According to DFT (r2SCAN), orthorhombic terbium iron nickel silicide (Tb2Fe2NiSi5) (Ibam) (remark: 4f moments left out) has a net magnetic moment of 0.00 μB per atom.
At the DFT (r2SCAN) level, cubic titanium tin fluoride (TiSnF6) (Fm-3m) shows a bulk modulus of 56 GPa.